crystal; space group; method; result
Cs2InCrCl6; Fm-3m, No. 225; r2SCAN+U+rVV10; magnetic moment per atom 0.00 Bohr magnetons per atom
CaFeF6; C2/c, No. 15; r2SCAN+U; V/N 13.9 Å3/atom
KTl3Cl4; Pm-3m, No. 221; r2SCAN; electronic part of the relative permittivity at the r²SCAN level 3.77
Mn3As; Cmcm, No. 63; r2SCAN; "theoretical density 6.51 g cm⁻³; decomposition energy ΔEd (compound minus competing phases) -2 meV/atom; E_coh 3.41 eV per atom; density of states at the Fermi level 0.57 per eV per atom"